Computed values

formula	system	functional	remark	principal ¹⁷⁷Hf hyperfine value (smallest in size) [MHz]	principal ¹⁷⁷Hf hyperfine value (middle in size) [MHz]	principal ¹⁷⁷Hf hyperfine value (largest in size) [MHz]
m-HfO2	Hf-site Lu paired with Hf-site Ta, charge +1, spin 1/2, about C1 symmetry, nucleus: Hf with 7 O at 2.06 to 2.18 Å, 2.16 Å from the atom with the most spin	HSE06	the isotropic part lacks core polarization	-15.5	-16.6	-18.2